With LAK on r²SCAN geometries, we obtain for an O atom (neighbours Ga at 1.85 Å (which has 3 O), Zn at 1.90 Å (4 O), In at 2.05 Å (5 O); 3.2 Å from the defect) at an O vacancy holding one H (charge 0; as H on metal; the missing O was bonded to 2 Ga and 1 Zn; nearest metals Zn at 1.7 Å, Ga at 1.9 Å, Ga at 1.9 Å, Ga at 3.1 Å and Zn at 3.3 Å) in amorphous 1:2:1 indium-gallium-zinc oxide (remark: a learned potential made the glass; it may ionize in a larger cell; this form is never the stable one in HSE06) a net s spin on the atom (in its PAW sphere) of 0.010 electrons and a net p spin on the atom (in its PAW sphere) of 0.056 electrons. With PBEsol, we obtain for the band of the La-O stretch of OH bonded to two La and Mo (mixed with the antisymmetric La-O stretch of O bonded to three La and Mo; one mode per cell) at the reacting site after the step O-H* + MoO2Cl2 → O-MoO2Cl* + HCl on hydroxylated hexagonal La2O3(0001) with 10.0 × 10¹⁴ OH per cm² (computational cell 1.2 nm² in area) (remark: not checked against measurements; one of several forms of this termination; the product may have lower forms; rough, from few k-points) an infrared intensity (per cell, summed over both in-plane directions) of 2.8 km/mol. With HSE06 on r²SCAN geometries, we obtain for bulk CdTe (F-43m) in which 3.12% of the tellurium sites are occupied by arsenic (impurity density 4.5×10²⁰ cm⁻³) (periodic doping, neutral charge state, lattice vectors held at pristine r2SCAN+rVV10 values, SOC off) (remark: this method missed its lab check) a calculated change in the band gap on doping (between the host-like band edges) of -0.076 eV. Calculations on an H atom (neighbours Zn at 1.63 Å (which has 3 O), Ga at 1.85 Å (4 O); nearest O at 2.50 and 2.60 Å) at an O vacancy with one H 3.8 Å away (charge -1; as H on metal; the missing O was bonded to 1 In, 1 Ga and 2 Zn; the metals nearest to the vacant site are Zn at 1.6 Å, In at 1.6 Å, Zn at 2.1 Å, Zn at 2.4 Å and Ga at 2.9 Å) in amorphous 1:1:4 indium-gallium-zinc oxide with r2SCAN (remark: such values missed their lab check, which had only other elements; a learned potential made the glass; it may ionize in a larger cell; metals trap two of the electrons, and in HSE06 such forms are almost never as stable as charge +1) yield a quadrupole coupling C_Q of ²H of 0.050 MHz and a field-gradient asymmetry η of 0.65. Calculations on a complex of a selenium vacancy defect and lithium incorporated on the zinc sublattice in cubic zinc(II) selenide (charge -1, atom: Zn with 3 Se at 2.52 to 2.60 Å and 2 Zn at 2.97 to 2.98 Å, 1.9 Å from the defect) with r2SCAN (remark: the vacancy's electrons may be shared out unevenly) yield a Bader charge of Zn (ground state) of 0.52 e and a change in the Bader charge of Zn (from the perfect crystal) of -0.28 e. With r²SCAN molecular dynamics, we obtain for the recoil ejection of F from the surface of initially bare TiN(100), then modified (N replaced by 3 F: 8.4 per nm²) (kick along the outward normal to the F atom, which has 1 F-Ti bond to the surface and is outermost, 0.71 nm² cell at 0 K, one trajectory after a recoil of 7.522 eV) (remark: the fragment may still share charge with the slab where its flight was stopped) a gain in potential energy (at 6.35 fs) of 1.23 eV, a gain in potential energy (at 13.54 fs) of 2.71 eV, a gain in potential energy (at 20.4 fs) of 3.60 eV, a gain in potential energy (at 29.74 fs) of 4.38 eV, a gain in potential energy (at 40.13 fs) of 4.89 eV and a gain in potential energy (at 51.31 fs) of 5.16 eV. With r²SCAN+rVV10//rev-vdW-DF2, we obtain for solid Bi(iPr)3 (molecular crystal, space group Pc, 2 formula units per primitive cell) (remark: the same calculation in rev-vdW-DF2 missed its lab check on differences between like compounds) a sublimation enthalpy at 298 K of 82.1 kJ/mol. With rev-vdW-DF2, we obtain for the reaction Ru(hfac)2(CO)2(g) + Al(CH3)3(g) → Ru(s) + Al(hfac)(CH3)2(g) + Hhfac(g) + 1/2 C2H4(g) + 2 CO(g) (Hhfac: hexafluoroacetylacetone (enol), hfac: hexafluoroacetylacetonate) (remark: this method missed its lab check, putting depositions too far uphill) an electronic reaction energy of 0.49 eV, a reaction free energy with each gas at 1 bar (200 °C) of -1.54 eV, a reaction free energy with each gas at 1 bar (300 °C) of -1.93 eV and a reaction free energy with each gas at 1 bar (400 °C) of -2.32 eV. With transition-state theory with Eckart tunneling on PW6B95-D3(BJ)//ωB97X-D3(BJ), we obtain for the gas-phase reaction TaH(CH3)2Cl2 + H2 → TaH2(CH3)Cl2 + CH4 (remark: the same calculation in ωB97M-V missed its lab check on rates) a log10 of the rate constant in cm³ molecule⁻¹ s⁻¹ (100 °C, high-pressure limit) of -25.4, a log10 of the rate constant in cm³ molecule⁻¹ s⁻¹ (200 °C, high-pressure limit) of -22.7, a log10 of the rate constant in cm³ molecule⁻¹ s⁻¹ (300 °C, high-pressure limit) of -20.9 and a log10 of the rate constant in cm³ molecule⁻¹ s⁻¹ (400 °C, high-pressure limit) of -19.6. With HSE06-D3(BJ)//r²SCAN+rVV10 with a CCSD(T) cluster correction, we obtain for the reaction O-SiH3* + glycol → O-SiH2(OCH2CH2OH)* + H2 (co-reactant's ligand exchange; following O-H* + SiH3(NiPr2) → O-SiH3* + HNiPr2; the grafted Si is bonded to one O of the surface) on α-cristobalite SiO2(101) with a single-silanol density of 4.9 nm⁻² (simulation box cross-sectional area: 1.63 nm2) (remark: not checked against measurements) an adsorption energy before reaction (negative if bound) of -0.99 eV, a reaction energy (from the separated reactants to the separated products) of -1.49 eV, a reaction energy (from the separated reactants to the adsorbed products, before desorption) of -1.54 eV and a desorption energy of the gaseous product of 0.05 eV. With r2SCAN, we obtain for Na on Cd's site at the Cd core of the Frank partial of interstitial type in cadmium telluride (space group F-43m) (1/3⟨111⟩ partial dislocation, line along ⟨110⟩, fault in the (111) plane, core configuration of lowest energy found, periodic images of the defect 18.5 Å apart along the line) (remark: this method missed its lab check in Si; the core shifts or is rebuilt, so it depends on the defects' spacing; includes the potential of a charged line, which depends on the cell) a binding energy to the dislocation (positive if they attract, Fermi level 0.67 eV above the valence band) of 1.37 eV and a binding energy to the dislocation (positive if they attract, Fermi level 1.15 eV above the valence band) of 0.77 eV. Calculations on an O atom (bonded to 2 Si at 1.60 Å with an angle of 157°; 3.0 Å into the amorphous SiO2 from the SiO2/HfO2 interface nearest the channel's upper face) in a stack of HfO2/SiO2/strained-Si0.5Ge0.5(001) stack (Si in-plane lattice parameter) with HSE06 (remark: one small model of the interface; the alloy is an ordered stand-in) yield an intrinsic-atomic-orbital (IAO) charge of O (ground state) of -0.92 e. With rev-vdW-DF2, we obtain for Cr substituting for W in free-standing monolayer 2H-WTe2 (remark: its spin or shape changed in this method; not checked against measurements) a formation energy when neutral (from bcc Cr and bcc W) of 0.07 eV. Calculations on the aqueous Si-O bond cleavage by the HF + H3O⁺ pair in the silylated oxide or low-k film cluster model Si(CH2Cl)(CH3)2-OSiH3 (direct mechanism with no adduct intermediate, 3 additional explicit waters, preformed etchant complex at 1 mol/L) with ωB97M-V/C-PCM//B3LYP-D4 (remark: this method missed its lab check) yield a Gibbs energy barrier at 25 °C (largest rise from the reactants or any minimum reached first) of 91.0 kJ/mol and a log10 of the Eyring rate per bond in s⁻¹ (25 °C, 1 mol/L of preassociated etchant) of -3.1. With HSE06, we obtain for C on Si's site near the interface of SiO2 on the polar faces of 4H-SiC (1.3 Å into the amorphous SiO2 from interface 2, the C face, (000-1), of 4H-SiC against SiO2, at a site bonded to 4 O) (remark: one site in one model; one charge is only metastable; this method missed its lab check; includes rebonding) a vertical level above valence band of 4H-SiC (charge +1 to 0) of 0.92 eV, a relaxation energy after the vertical transition (charge +1 to 0) of 1.02 eV and a mass-weighted displacement ΔQ between the charge states (+1/0) of 6.6 amu^½ Å. With PBEsol on HSE06 geometries, we obtain for magnesium incorporated on the aluminum sublattice in theta-aluminum oxide (charge +1, spin 1, on the Al site with 6 O at a mean 1.93 Å, about Cs symmetry, nucleus: O with 3 Al at 1.76 to 1.90 Å, 2.95 Å from the atom with the most spin, mean of 2 alike) an isotropic ¹⁷O hyperfine coupling a of -2.52 MHz, an axial ¹⁷O hyperfine coupling b (A∥ = a + 2b) of -4.86 MHz, a quadrupole coupling eQVzz/h of ¹⁷O of 1.77 MHz and a net spin on the atom (in its Voronoi cell) of 0.061 electrons. Calculations on the aqueous cleavage of the Sc-N bond of Sc(OH)F(H2O)-NHSc(OH)2(H2O) (a cluster model of ScN) by HF2⁻ (3 further explicit waters, etchant at 1 mol/L, a path on which the metal first binds the new group) with PBE0-D3(BJ)/SMD//B3LYP-D4 (remark: this method missed its lab check; the change with temperature is unreliable; the metal has fewer neighbors than in many solids, so may react far more easily than its film; the metal may hold too few waters; ωB97M-V's barriers on metals are below measured ones; forms with a further bridge, which can be much lower, were left out) yield a log10 of the Eyring rate per bond in s⁻¹ (80 °C, 1 mol/L of etchant) of 5.3. With DD-PBE0 on HSE06 geometries, we obtain for a complex of phosphorus incorporated on the silicon sublattice and nitrogen incorporated on the oxygen sublattice in zircon-type hafnium orthosilicate (charge +1, spin 1/2, about Cs symmetry, nucleus: Si with 4 O at 1.62 to 1.63 Å, 4.05 Å from the atom with the most spin) (remark: the isotropic part lacks core polarization) an isotropic ²⁹Si hyperfine coupling a of 1.07 MHz and an axial ²⁹Si hyperfine coupling b (A∥ = a + 2b) of -0.19 MHz. Calculations on MoO2Br2 adsorbed on Si-terminated Mo3Si(110) precovered with 7.4 CH3 per nm² (1.35 nm² cell) with r²SCAN+rVV10//rev-vdW-DF2 (remark: the same calculation in rev-vdW-DF2 missed its lab check on clean surfaces; the surface itself rearranges; the layer rearranges into a higher form than its reference, and a lower one may exist; it may split as it lands; the layer has a lower arrangement that the search missed) yield a change in adsorption energy from the clean surface (positive if weaker) of 2.80 eV. With HSE06, we obtain for N on O's site next to Zr on Hf's site in monoclinic HfO2 (space group P21/c) (charge +2, spin 1/2, on the O site with 3 Hf at a mean 2.08 Å, about C1 symmetry) a net spin on all the Hf atoms of 0.01 electrons, a net spin on all the N atoms of 0.78 electrons, a net spin on all the O atoms of 0.21 electrons and a net spin on all the Zr atoms of -0.01 electrons. With PBEsol, we obtain for rock salt AlN with Zn on 4.17% of the cation sites and Ge on 4.17% of the cation sites (stress-free, one quasi-random Al44Zn2Ge2N48 cell) (remark: the same calculation in r2SCAN+rVV10 missed its lab check) an energy relative to the wurtzite phase of 276.5 meV per formula unit. Calculations on a Ga atom (bonded to 4 O; 3.84 Å from the defect) at an O vacancy holding one H (charge -1; as H on metal; the missing O was bonded to 2 Ga and 1 Zn; nearest metals Ga at 1.4 Å, Ga at 1.6 Å, Zn at 1.7 Å, Zn at 3.2 Å and Zn at 3.3 Å) in amorphous Ga-Zn oxide (Ga:Zn = 1:5) with HSE06 on r²SCAN geometries (remark: such values missed their lab check; a learned potential made the glass; it may ionize in a larger cell; metals trap two of the electrons, and in HSE06 such forms are almost never as stable as charge +1) yield a quadrupole coupling C_Q of ⁷¹Ga of -23.7 MHz. With PBEsol ΔSCF on HSE06 geometries, we obtain for a Ga atom (bonded to 3 N at 1.97 to 2.08 Å and 1 Ga at 2.67 Å; 1.8 Å from the defect's centre; 0.9 Å into the GaN from the interface at the Ga face (0001) of GaN) at an N vacancy (charge -1; 1.6 Å into the GaN from the interface at the Ga face (0001) of GaN) in a stack of Al0.25Ga0.75N/GaN(0001) with the Al0.25Ga0.75N coherently strained to the substrate (remark: atoms' shifts narrowly missed their lab check; one small model of the interface; the alloy is an ordered stand-in) a core-level Ga 2p binding-energy shift (relative to the same atom without the defect) of -0.79 eV, an initial-state part of the Ga 2p shift (relative to the same atom without the defect) of -0.29 eV and a final-state (screening) part of the Ga 2p shift (relative to the same atom without the defect) of -0.50 eV. With r²SCAN+rVV10, we obtain for the reaction Si-O + HBr → Si-Br + H-O of one molecule with one Si-O bond in amorphous organosilicate dielectric (SiCOH) averaging 0.33 methyl groups per silicon atom (simulated as Si30C10O55H30) (one typical bond, r = 1.63 Å, θ(Si–O–Si) = 144°, nearest neighbors of attacked Si: 3 O and 1 C, of leaving O: 2 Si) (remark: not checked against measurements; the glass is a bond-switching model) an energy of the molecule beside the bond before it reacts (relative to the free gas and the empty glass) of 0.00 eV.